Calculated properties

Crystal & Space group & System & Functional & Remark & Transverse Lorentz-force magnetoresistance Δρ/ρ (mean over three axes, B × MFP = 100 T nm) [%] & Transverse Lorentz-force magnetoresistance Δρ/ρ (mean over three axes, B × MFP = 1000 T nm) [%] & Longitudinal orbital MR (three-axis average, field × mean free path = 100 T nm) [%] & Longitudinal orbital MR (three-axis average, field × mean free path = 1000 T nm) [%] \\
\hline
HgY & Pm-3m & r2SCAN structure & PBEsol + Boltzmann transport with a constant mean free path & not checked against measurements & 1.1 & 26 & 0.24 & 5.7 \\
hexagonal NiMg2 & - & r2SCAN structure & PBEsol + Boltzmann transport with a constant mean free path & not checked against measurements & 7.1 & 140 & 4.0 & 55 \\
Ru7Lu4Ge6 & Im-3m & r2SCAN structure & r2SCAN+SOC + Boltzmann transport with a constant mean free path & not checked against measurements & 2.7 & 70 & 1.5 & 16 \\
SnAu2Y2 & P42/mnm & r2SCAN structure & LAK + Boltzmann transport with a constant mean free path & not checked against measurements & 4.0 & 72 & 1.4 & 15 \\
koutekite (Cu5As2) & - & r2SCAN structure, axes c < a < b & r2SCAN + Boltzmann transport with a constant mean free path & not checked against measurements & 2.7 & 64 & 2.1 & 39 \\
Ba2Nb5O9 & P4/mmm & r2SCAN structure & PBEsol + Boltzmann transport with a constant mean free path & not checked against measurements & 0.87 & 49 & 0.10 & 1.2 \\
Cu4Sc3Ge4 & Immm & r2SCAN structure, axes a < b < c & LAK + Boltzmann transport with a constant mean free path & not checked against measurements & 1.2 & 32 & 0.41 & 7.0 \\
IrGe4 & P3121 & r2SCAN structure & PBEsol + Boltzmann transport with a constant mean free path & not checked against measurements & 2.2 & 88 & 1.3 & 38 \\